Computed values

Task: estimate the DFT-LDA result for cubic tellurium(111) (No. 221) (thickness t = 7.3 Å) (remark: doubtful).
Answer: D(E) averaged from about 0.2 eV below to about 0.2 eV above EF 0.864 states/eV per atom

Task: estimate the MACE-MPA-0+D3(BJ) (machine-learned potential) result for orthorhombic Sb2Se2S (No. 62).
Answer: E_form -0.31 eV/atom

Q: What does PET-OMat-S (machine-learned potential) give for rhombohedral Ga3Al2As3Sb2 (No. 160)?
A: The elastic constant C44 is 29.40 GPa.

Task: estimate the DFT (PBE) result for monoclinic potassium sodium indium phosphide K2NaInP2 (No. 15).
Answer: calculated maximum gap around the Fermi energy 1.048 eV and calculated HOMO-LUMO gap 1.048 eV

Q: What does LAK give for the neutral silicon vacancy (VSi) (site 7 of 7) in monoclinic Si7C3 (No. 8) (30-atom simulation cell)?
A: The D(E) averaged from about 0.4 eV below to about 0.4 eV above EF is 0.142 states/eV per atom.

When TiSi2 (Fddd) is measured, the work function is 3.95 eV.
Task: estimate the DFT (PBEsol) result for C54 titanium disilicide(001) (thickness t = 4.2 Å).
Answer: work function Φ 4.05 eV

Task: estimate the DFT-LDA result for trigonal MgI2O6 (No. 143).
Answer: calculated electronic band gap 2.85 eV

Task: estimate the revPBE result for monoclinic barium gold lead oxide BaAu2PbO4(010) (No. 12) (thickness t = 3.8 Å).
Answer: IP 5.05 eV

Q: What does DFT (PBE) give for a neutral In-on-Y antisite in YInN2 (P4/mmm) (32-atom cell, from the pure elements)?
A: The formation enthalpy is 3.86 eV.

Q: What does r2SCAN meta-GGA give for hexagonal titanium chromium phosphide TiCrP(10-10) (No. 189) (thickness t = 5.5 Å) (remark: doubtful: it includes the strain energy of another functional's geometry)?
A: The surface formation energy is 2.64 J/m2.

Experimentally, SnO2 (P42/mnm) has an electron affinity of 4.5 eV.
Task: estimate the PW91 result for rutile tin(IV) oxide(001) (No. 136) (thickness t = 8.0 Å).
Answer: CBM depth below vacuum 5.88 eV

Q: What does HSE06@PBE give for a sheet of Sb4SeTe5 (C2/m) (1 layer)?
A: The calculated electronic band gap is 0.95 eV.

Q: What does PBE+D3(BJ) give for a sheet of WSTe (R3m) (3 layers)?
A: The mean NN distance is 2.524 Å, the vertical height h between the lowest and highest atoms is 16.25 Å and the mean interlayer distance is 6.423 Å.

Task: estimate the HSE06 hybrid DFT result for orthorhombic aluminum lead tantalum oxide AlPb2TaO6 (No. 25).
Answer: calculated maximum gap around the Fermi energy 2.575 eV and calculated HOMO-LUMO gap 2.575 eV

Task: estimate the DFT-LDA result for the (001) surface of SnC (Fm-3m) (9.5 Å film) (remark: doubtful: it includes the strain energy of another functional's geometry).
Answer: surface formation energy 0.91 J/m2

Q: What does PET-OMAD-S (machine-learned potential) give for V substituting for Mo in ReMoO6 (P4mm) (1 in 4)?
A: The ΔE_sub is -0.28 eV.